First-principles data

Formula  Symmetry  Case  Method  Remark  Result
cubic ordered In0.25Al0.75P  P-43m  In-site Zr (Zr_{In}), ordered alloy  DD-RSH-CAM  less sure for a partly filled d or f shell; this method missed its lab check  (0/+) charge transition level above the VBM 1.80 eV; donor ionization energy (0/+) 0.75 eV
aqueous conversion of [Co(NO3)3(H2O)3]⁻ (octahedral, quartet, ligand bound by 3 O) to [Co(NO3)3(H2O)]⁻ (capped trigonal prismatic, quartet, ligand bound by 6 O)  -  balanced by liquid water; ligand, in any protonation state: nitrate  LC-ωPBE-D3(BJ)/SMD//B3LYP-D4 with no outer waters  not checked against measurements  change in standard Gibbs free energy at 25 °C -17.7 kJ/mol
β-gallia  C2/m  Ga-site Mo (Mo_{Ga}), charge +1, spin 1, on the Ga site with 6 O at a mean 2.00 Å, about C1 symmetry, nucleus: Ga with 4 O at 1.83 to 1.85 Å, 3.38 Å from the atom with the most spin  hybrid DFT (HSE06)  -  ⁶⁹Ga quadrupole coupling constant 15.1 MHz; asymmetry parameter of the electric-field-gradient (EFG) tensor 0.39; spin density integrated over the atom's Voronoi cell 0.006 electrons; s-orbital spin population in the atom's PAW sphere 0.003 electrons; atomic p spin population ρp (PAW sphere) 0.003 electrons; d-projected spin magnetization within the atom's PAW sphere 0.001 electrons
adsorbed SiCl4 on NiSi(111) (mixed Ni/Si termination, CO precoverage 6.9 nm⁻²)  -  periodic surface cell of 1.16 square nanometres  rev-vdW-DF2  this method missed its lab check on clean surfaces; the surface itself rearranges  ΔE_ads (negative for stable adsorption) -0.51 eV; change in adsorbate binding energy from the clean surface (positive = weakened, negative = strengthened) -0.10 eV
fluorite calcium difluoride  -  Na–vacancy complex (Na_{Ca}–V_{F}), charge 0, atom: F with 1 Na at 2.28 Å and 3 Ca at 2.30 Å, 2.3 Å from the defect  DFT (r2SCAN)  -  ground-state partial charge on fluorine from Bader analysis -0.84 e; Δq_Bader(F) relative to the pristine bulk 0.01 e
clean InAs(110)  -  N atom (in C6H14N; bonded to 2 C, and to In of the surface) of the adsorbed product of the step SiH3(NiPr2) → SiH3* + NiPr2*, areal coverage of 0.64 per square nanometer  HSE06 ΔSCF on r2SCAN+rVV10 geometries  its lab check passed, but had no case like this; the product may have lower forms  N 1s core ionization energy (relative to the vacuum level of the surface with no adsorbate, calibrated using one experimental peak) 401.21 eV
α-aluminium oxide  -  Ga–Ga complex (Ga_{Al}–Ga_{Al}), charge -1, spin 1/2, about C1 symmetry, nucleus: Al with 6 O at 1.80 to 1.99 Å, 3.72 Å from the atom with the most spin  hybrid DFT (HSE06)  this charge is never the stable one  ²⁷Al nuclear quadrupole coupling constant (NQCC) -5.03 MHz; asymmetry parameter of the electric-field-gradient (EFG) tensor 0.44; spin density integrated over the atom's Voronoi cell 0.003 electrons; s-orbital spin population in the atom's PAW sphere 0.001 electrons; atomic p spin population ρp (PAW sphere) 0.001 electrons
4H-carborundum  P6_3mc  Si-site Os (Os_{Si}), 4H polytype, charge +1, spin 1/2, on the quasi-cubic site of Si, about Cs symmetry, nucleus: Si with 4 C at 1.87 to 1.90 Å, 3.14 Å from the atom with the most spin, mean of 2 alike  r2SCAN on HSE06 geometries  the isotropic part lacks core polarization  isotropic ²⁹Si hyperfine parameter A_iso -26.6 MHz; anisotropic ²⁹Si hyperfine constant b (A∥ = a + 2b) -3.48 MHz
amorphous indium gallium oxide with an atomic In:Ga ratio of 1:2  -  In atom (bonded to 5 O at 2.08 to 2.21 Å), non-defective cell, melt-quench realization 8  DFT (r2SCAN)  such values missed their lab check, which had only other elements; a learned potential made the glass  QCC C_Q for In-115 173 MHz; EFG tensor asymmetry 0.89
Al  Fm-3m  interstitial S at the 1/2⟨110⟩ edge dislocation, Burgers vector 1/2⟨110⟩, line along ⟨112⟩, glide plane (111), one defect per 9.8 Å of line  r2SCAN on PBEsol geometries  this method missed its lab check  binding energy to the dislocation (positive = attractive) 2.22 eV
SiH3NMe2 adsorbate on the bare Nb(110) surface  -  coverage 0.81 × 10¹⁴ cm⁻², molecular state  vdW-DF2  the same calculation in r2SCAN+rVV10 missed its lab check; at best metastable, as a reacted form is lower in r2SCAN+rVV10  binding energy to the surface (negative if bound) -1.50 eV
bond scission of adsorbed IrF4 that gives IrF3* and F* on iridium (100)  -  -  rev-vdW-DF2  this method puts whole depositions too far uphill  ΔEr (each adsorbed species calculated separately) -0.75 eV
wurtzite gallium mononitride  P6_3mc  Li–Mn complex (Li_{Ga}–Mn_{Ga}), charge +1, spin 1/2, about Cs symmetry, nucleus: Ga with 4 N at 1.92 to 2.03 Å, 3.2 Å from the atom with the most spin, mean of 2 alike  r2SCAN on HSE06 geometries  the ground state is unsure; may not be the lowest state of this charge; may be spin-contaminated  ⁶⁹Ga quadrupole coupling constant 23.5 MHz; spin density integrated over the atom's Voronoi cell 0.009 electrons
CH2OH adsorbed on Mo(110) precovered with 8.9 Cl per nm²  -  1.12 nm² cell  rev-vdW-DF2  the layer rearranges into a higher form than its reference, and a lower one may exist  net QTAIM charge on the adsorbate -0.36 e; adsorption-induced work function shift Δφ -0.16 eV; harmonic ν_max of the adsorbate 3367 cm-1
α-cristobalite SiO2(101) terminated by 4.9 non-geminal single silanol groups per nm²  -  reaction O-Ti(C5H5)(NMe2)2* + O3 → O-Ti(NMe2)2(C5H5O3)* (oxidant's insertion; following O-H* + TiCp(NMe2)3 → O-Ti(C5H5)(NMe2)2* + HNMe2; the grafted Ti is bonded to one O of the surface), 1.63 nm² simulation cell  transition-state theory on HSE06-D3(BJ)//r2SCAN+rVV10  not checked against measurements; a higher saddle may lie on the way; an electron probably moves on adsorption; one determinant describes ozone poorly; the surface has already gained unpaired spins  log10[k(100 °C)/s⁻¹], starting from the adsorbed state -2.5; log10[k(200 °C)/s⁻¹], starting from the adsorbed state 0.6; log10[k(300 °C)/s⁻¹], starting from the adsorbed state 2.6; log10[k(400 °C)/s⁻¹], starting from the adsorbed state 4.0
AlH(CH3O)–H bond-breaking step AlH2(CH3O)* → AlH(CH3O)* + H* on Al-terminated D023-ZrAl3(110)  -  -  RPBE//rev-vdW-DF2  -  activation barrier relative to the adsorbed reactant 0.26 eV; ETS − E(gas-phase reactant) -1.61 eV
amorphous Ga-Zn oxide (Ga:Zn = 1:5)  -  O atom (bonded to 1 Ga and 3 Zn; 3.20 Å from the defect) at an O vacancy (charge +2; the missing O was bonded to 4 Zn; nearest metals Zn at 2.1 Å, Zn at 2.4 Å, Zn at 2.5 Å, Zn at 2.5 Å and Zn at 3.0 Å)  HSE06 on r2SCAN geometries  such values missed their lab check; a learned potential made the glass  ¹⁷O C_Q 3.44 MHz
an O vacancy near the interface of nitrided SiO2 on Si(001)  -  4.0 Å into the amorphous SiO2 from interface 1, at a site bonded to 2 Si  hybrid DFT (HSE06)  one site in one model; this method missed its lab check  isotropic hyperfine coupling constant A_iso of the 29Si nucleus with the most spin density, charge state +1 -1104.6 MHz
sinoite (disilicon dinitride oxide)  -  N–O complex (N_{O}–O_{N}), charge-state-specific ground-state geometry  hybrid DFT (HSE06)  the supercell may bias an open shell's anisotropy; not checked against measurements  change in defect formation energy at -1.5% volumetric strain under hydrostatic deformation, charge state +1, Fermi level at the VBM -24 meV; change in defect formation energy at +1.5% volumetric strain under hydrostatic deformation, charge state +1, Fermi level at the VBM 15 meV; strain-induced shift in formation energy under -2% in-plane biaxial strain on (001), q = +1, EF = E_VBM -23 meV; strain-induced shift in formation energy under +2% in-plane biaxial strain on (001), q = +1, EF = E_VBM -47 meV; strain-induced shift in formation energy for charge state q = +1 with EF at the valence band maximum, uniaxial stress along [100], ε = -1% 8 meV; strain-induced shift in formation energy for charge state q = +1 with EF at the valence band maximum, uniaxial stress along [100], ε = +1% -9 meV
m-zirconium oxide  -  N–Si complex (N_{O}–Si_{Zr}), charge +2, spin 1/2, on the O site with 3 Zr at a mean 2.09 Å, about C1 symmetry, nucleus: Zr with 7 O at 2.04 to 2.33 Å, 4.4 Å from the atom with the most spin  PBEsol on HSE06 geometries  the isotropic part is numerically unsure by about 3 MHz; the isotropic part lacks core polarization  isotropic ⁹¹Zr HFCC -4.82 MHz
WO2(OH)-OWO2OH + HF2⁻ + NH4⁺ reaction (aqueous, W-O cleavage, WO3 cluster model)  -  route starting with metal binding of the new group, in 1 M pre-associated etchant with 3 extra explicit solvent waters  r2SCAN-D4/SMD//B3LYP-D4  this method missed its lab check; the change with temperature is unreliable; the vibrations don't confirm a saddle; the metal has fewer neighbors than in many solids, so may react far more easily than its film; the metal may hold too few waters; ωB97M-V's barriers on metals are below measured ones; forms with a further bridge, which can be much lower, were left out  log10 k (Eyring, per bond, k in s⁻¹, 80 °C, 1 M preassociated etchant) 5.0
missing oxygen atom near the interface of o-Hf0.5Zr0.5O2(100) on a-Al2O3  -  2.3 Å into the amorphous Al2O3 from interface 1, total charge +1, reaction: H in the O vacancy → the vacancy + H on a nearby anion  DFT (r2SCAN)  one path at one site in one model; the products have a lower arrangement; only H's modes are counted; not checked against measurements  ΔZPE of the forward barrier for H -0.044 eV; zero-point correction to the forward migration or reaction barrier for ²H -0.031 eV; zero-point shift of the backward barrier, protium -0.165 eV; ZPVE correction to the reverse reaction barrier with D -0.117 eV; ZPE correction to the reaction energy (H) 0.120 eV; zero-point energy contribution to ΔE of reaction, with deuterium 0.085 eV
insertion reaction RhCl3 + SiHCl → Rh(SiHCl2)Cl2 in the gas phase  -  -  ωB97M-V//ωB97X-D3(BJ)  -  Eckart transmission coefficient for the highest-energy transition state at 100 °C 1; Eckart transmission coefficient for the highest-energy transition state at 200 °C 1; Eckart transmission coefficient for the highest-energy transition state at 300 °C 1; Eckart transmission coefficient for the highest-energy transition state at 400 °C 1
the reaction SiH2Cl2* → SiHCl2* + H* on Si-terminated NiSi2(111) precovered with 8.7 Cl per nm²  -  1.15 nm² cell  RPBE//rev-vdW-DF2  the surface itself rearranges  ETS − E(gas-phase reactant) 3.01 eV